First-principles data

We ran r2SCAN+rVV10 on a twofold-coordinated O with a dangling bond (bonded to two Al) near the a-Al2O3/monolayer-WSe2 interface (1.5 Å from interface 1 on the amorphous Al2O3 side) (remark: one site in one model; one charge is only metastable; includes a wider rearrangement of the stack; the same calculation in HSE06 missed its lab check) and found that its transition level above valence band of monolayer WSe2 (0/-1) is -0.49 eV.